## an extra Be atom in amorphous TiB2, relaxed from the largest voids, mean over sites
r2SCAN meta-GGA results
remark: a learned potential made the glass
magnetic moment of Be at rest: 0 Bohr magnetons
nearest-neighbor distance of Be in the relaxed structure: 1.83 Å

## Ru in place of one Al atom in the top plane of the Al/Ru-terminated RuAl(110) surface
RPBE on rescaled rev-vdW-DF2 geometries results
remark: the same calculation in rev-vdW-DF2 missed its lab check on pure metals
formation energy of substitutional Ru on the Al site (referenced to the elemental solids): 2.03 eV

## In dangling bond with two P and one O back bonds near the interface between HfO₂ and In-terminated InP(001), 1.0 Å into the InP from interface 2, the lower cation-terminated (001) face of InP against HfO2
HSE06 hybrid DFT results
remark: one site in one model; one charge is only metastable; the carrier is trapped on other atoms nearby; this method failed its lab check on Si and SiC; includes rebonding
configuration coordinate displacement ΔQ for the +1/-1 transition: 13.5 amu^½ Å

## zinc-blende GaSb (space group F-43m), interstitial Pd, in the growth that favours it most, with chemical potentials relative to the elements of -0.97 eV for Pd
r2SCAN+rVV10 with HSE06 band edges results
remark: an unsure finite-size correction; a lower state may be missing; the defect may not keep this charge in a larger cell; not checked against measurements
E_f(q = +1, EF = E_VBM): 1.68 eV

## breaking of the Sn-O bond in a cluster model of SnO₂, Sn(OH)₃-OSn(OH)₃, on reaction with HF₂⁻ in the aqueous phase, no further explicit waters, etchant at 1 mol/L, a path on which the metal first binds the new group
ωB97M-V/C-PCM//B3LYP-D4 results
remark: this method missed its lab check; the change with temperature is unreliable; the metal has fewer neighbors than in many solids, so may react far more easily than its film; the metal may hold too few waters; with so few waters the barrier may be far off; ωB97M-V's barriers on metals are below measured ones; forms with a further bridge, which can be much lower, were left out
log10 k (Eyring, per bond, k in s⁻¹, 80 °C, 1 M etchant): 5.4

## monoclinic zirconia, hydrogen–niobium defect pair (Hᵢ–Nb_Zr), charge 0, atom: Nb with 1 H at 1.71 Å and 7 O at 1.96 to 2.31 Å, part of the defect
r2SCAN meta-GGA results
QTAIM atomic charge of Nb in the ground state: 2.62 e

## Al-for-Hf substitution in a monoclinic HfO₂(010) stack with TiN(001) electrodes on both sides and 7.5 extra O per nm², 5.8 Å from the electrode's outer plane at interface 1, in the monoclinic HfO2, at a site bonded to 7 O, 9.4×10¹³ per cm²
r2SCAN meta-GGA results
remark: one site in one model
charge state at the electrode Fermi level: -1 e
Bader electron transfer from the defect to the electrode: -0.34
Bader charge on Al: 2.60 e
nearest-neighbor distance of the Al atom, to O: 1.830 Å

## α-cristobalite SiO2(101) with 4.9 single silanols per nm², band of the antisymmetric deformation of CH3 bonded to N (12 modes per cell) at the reacting site after the step Al-O-H* + Hf(NMe2)4 → Al-O-Hf(NMe2)3* + HNMe2 (earlier: AlMe3 monomer binds at O-H and loses Me as CH4, then H2O replaces the grafted group's Me with OH, releasing CH4 (twice)), 1.6 nm² cell
r2SCAN+rVV10 results
remark: such values missed their lab check in r2SCAN+rVV10; the product may have lower forms
minimum harmonic wavenumber among the band's modes: 1451 cm⁻¹
upper end of the band's harmonic frequency range: 1510 cm⁻¹

## cyclo[CH₂CH₂CH₂CH₂CH₂] on Mo/Si-terminated (110)-oriented tetragonal MoSi₂
rev-vdW-DF2 results
adsorption-induced change in zero-point energy: -0.02 eV
net charge of the adsorbed species by Bader analysis: -0.03 e
ΔΦ upon adsorption (1 adsorbate per 1.25 nm²): -0.38 eV
highest harmonic vibrational frequency of the adsorbate: 3008 cm⁻¹

## w-ZnO with 4.17% Sn and 4.17% compensating vacancies on the cation sublattice, stress-free, one quasi-random Zn44Sn2O48 cell, uniform polarization reversal through the layered hexagonal structure
HSE06 on r2SCAN+rVV10 geometries results
remark: not checked against measurements
energy barrier to polarisation reversal, ΔEb: 74.8 meV per formula unit

## hexagonal boron nitride, hydrogen–boron defect pair (Hᵢ–B_N), at the measured lattice, charge 0, spin 1/2, about Cs symmetry, nucleus: N with 3 B at 1.45 Å, 3.26 Å from the atom with the most spin, mean of 2 alike
DD-PBE0 on HSE06 geometries results
isotropic hyperfine parameter A_iso of ¹⁴N: 2.21 MHz
dipolar hyperfine coupling T of ¹⁴N (A∥ = A_iso + 2T): 0.83 MHz
quadrupolar coupling constant CQ for nitrogen-14: -0.11 MHz
local spin population from Voronoi analysis: 0.015 electrons

## (Be, Zr)-codoped w-AlN with Be on 12.5% and Zr on 12.5% of cation sites, stress-free, one quasi-random Al36Be6Zr6N48 cell, lowest unconstrained path found for polarization reversal in 48 formula units
HSE06 on r2SCAN+rVV10 geometries results
remark: not checked against measurements
energy barrier to polarisation reversal, ΔEb: 53.0 meV per formula unit

## the reaction SiH2I2* → SiHI2* + H* on Ni/Si-terminated NiSi(111) precovered with 1.9 acac per nm², 1.54 nm² cell, acac: acetylacetonate
r2SCAN+rVV10//rev-vdW-DF2 results
remark: the same calculation in rev-vdW-DF2 missed its lab check on clean surfaces' barriers; a lower path may have been missed; the saddle is mainly another motion than the bond's breaking
reaction barrier measured from the adsorbed reactant: 0.11 eV
reverse barrier height, Eb,rev, from products at infinite separation on the surface: 1.36 eV
saddle-point energy with respect to the gaseous reactant: -0.56 eV

## initially bare Cu(100), after adsorbing 1.0 S per nm², reaction S(g) → S(surface), 1.01 nm² cell
rev-vdW-DF2//r2SCAN+rVV10 results
remark: r2SCAN+rVV10 missed its lab check
coverage-averaged reaction energy, 0 → this coverage: -4.93 eV

## InGaZnO₄ (amorphous, low density, 5.53 g/cm³), Ga atom (bonded to 4 O; 2.57 Å from the defect) at two interstitial H from a split H2 (charge 0; as one H on metal and a hydroxyl; the metals nearest to either H are Zn at 1.7 Å, Zn at 1.7 Å, Zn at 2.3 Å, Ga at 2.4 Å and Ga at 2.6 Å)
HSE06 on r2SCAN geometries results
remark: such values missed their lab check; a learned potential made the glass
C_Q(⁷¹Ga): 9.2 MHz

## unmodified iridium (111), ordered monolayer of the alcohol C10H5F17O (R-OH → RO* + ½ H2, R = 1H,1H,2H,2H-perfluorodecyl), 3.14 molecules per nm², 2 per cell
r2SCAN+rVV10 on rev-vdW-DF2 geometries results
remark: this kind of calculation missed its lab check; such changes were mostly too negative
work function change upon coating: 0.06 eV

## single Au adatom supported on a MoSe₂ monolayer sheet
GGA-PBEsol results
remark: the same calculation in r2SCAN+rVV10 missed its lab check on barriers; the search for paths was incomplete
lowest hopping diffusion barrier: 0.096 eV

## lone Ir adatom at a step of Ag(100) whose edge runs along a close-packed row
transition-state theory on r2SCAN+rVV10 results
remark: this method missed its lab check on barriers; the adatom is metastable, as it's lower once it enters or rearranges the surface
hop-over (roll-over) step-descent rate per path at 25 °C: 3.7e-11 s⁻¹
hop-over (roll-over) step-descent rate per path at 100 °C: 1.6e-06 s⁻¹
hop-over (roll-over) step-descent rate per path at 250 °C: 0.31 s⁻¹
hop-over (roll-over) step-descent rate per path at 400 °C: 260 s⁻¹

## Si-Si bond cleavage in SiH₂(SiH₃)-SiH₃ (a cluster model of silicon) by HF₂⁻ in aqueous solution, 2 further explicit waters, etchant at 1 mol/L, associative path
PBE0-D3(BJ)/SMD//B3LYP-D4 results
remark: this method missed its lab check
Δ‡G at 25 °C (greatest increase from the reactants or any preceding local minimum): 106.7 kJ/mol
log10 k (Eyring, per bond, k in s⁻¹, 25 °C, 1 M etchant): -5.9

## interstitial Si near the interface of Si4O5N2 on Si(001), 1.6 Å into the Si from interface 1, bonded to 1 N + 1 O + 1 Si at charge +2, bonded to 2 Si at charge -1
TASK results
remark: one site in one model; one charge is only metastable; the defect moves or rebonds away from this site; its depth differs with its charge; the same calculation in HSE06 missed its lab check
energy of the +2/0 charge transition level above the valence-band maximum of silicon: -0.58 eV
energy of the 0/-1 charge transition level above the valence-band maximum of silicon: 1.84 eV

## silicon vacancy (V_Si) near the interface of SiO₂ with (001)-oriented Si₀.₅Ge₀.₅ coherently strained to silicon, 7.9 Å into the Si0.5Ge0.5 from interface 1, at a site bonded to 2 Ge + 2 Si
HSE06 hybrid DFT results
remark: one site in one model
total spin magnetization in charge state -1: 1 Bohr magnetons
d_min(Si-Ge) across the vacancy, q = -1: 2.83 Å
maximum Hirshfeld spin moment on a single atom (Si), charge state -1: 0.23 Bohr magnetons

## Al₂O₃ (amorphous, 7.2 surface OH per nm²), surface O atom (bonded to 3 Al, and to Hf of the adsorbate; 1.9 Å below the adsorbate-free surface's top heavy atom) beside intact adsorbed Hf(OiPr)4, coverage 0.45 per nm²
r2SCAN+rVV10 results
remark: one small patch, and a learned potential made the glass; the surface is metastable, as it has a lower form
smallest bond length d(O–Al): 1.78 Å
longest O–Al bond: 1.85 Å
surface–adsorbate O–Hf bond length: 2.81 Å

## bare GaP(110), reaction SbH3(g) → SbH2* + H* (dissociative adsorption; SbH2 goes to the Ga atom and H to the P atom) at two bonded surface atoms (bare Ga and bare P), 1.25 nm² cell
HSE06-D3(BJ)//r2SCAN+rVV10 results
remark: r2SCAN+rVV10 missed its lab check on barriers
reaction barrier with respect to the adsorbed initial state: 1.08 eV
saddle-point energy relative to the reactant asymptote: 0.13 eV
activation barrier for the reverse reaction: 1.50 eV

## the reaction Rh(C2H4)2(acac)* → Rh(CH3C(O)CHC(CH2)O)(C2H4)2* + H* on Rh(111) precovered with 10.2 H per nm², 1.57 nm² cell, acac: acetylacetonate
r2SCAN+rVV10//rev-vdW-DF2 results
remark: the same calculation in rev-vdW-DF2 missed its lab check on clean surfaces' barriers; any barrier to entering the layer is left out; the slab's lower magnetic state isn't used
saddle-point energy with respect to the gaseous reactant: -2.31 eV